Computed values

According to r²SCAN+rVV10, a neutral As atom on Si's site in clean Si(001)-2×1 with its top two layers of Ge (surface cell area 2.36 nm²) (remark: the reference has a trapped carrier, so it depends on that one's depth) has a mean length of the As atom's bonds to the host (in the third atomic layer (between the dimer rows)) of 2.46 Å, a mean length of the As atom's bonds to the host (in the third atomic layer (under a dimer row)) of 2.43 Å, a mean length of the As atom's bonds to the host (in the fourth atomic layer (between the dimer rows)) of 2.44 Å, a mean length of the As atom's bonds to the host (in the fourth atomic layer (under a dimer row)) of 2.41 Å, a mean As-host bond distance (As in the 6th atomic layer) of 2.42 Å and a mean length of the As atom's bonds to the host (in the ninth atomic layer) of 2.42 Å.